First-principles data

compound; symmetry; system; functional; result
VPt₄Si₅; P3m1, #156; under biaxial strain of +1.6% in the (0001) plane; DFT (PBEsol); "density of states within about 0.2 eV of the Fermi energy 0.376 states/eV per atom; E_strained − E_unstrained 7.695 meV atom⁻¹; mean in-plane stress σ_∥ (positive = tensile) 4.787 GPa"
RbCrTe₂; C2/c, #15; -; PET-OMat-S (machine-learned potential); ΔE_f -0.46 eV per atom
CrIn; Fd-3m, #227; -; HISS; computed band gap 0.00 eV
Sr₂MoCdO₆; Fm-3m, #225; -; r2SCAN meta-GGA; "density 5.755 g/cm³; mean distance to the closest neighbouring atom 2.133 Å; a-axis lattice constant 8.211 Å; average distance from the Mo site to its 6 nearest neighbors 1.903 Å"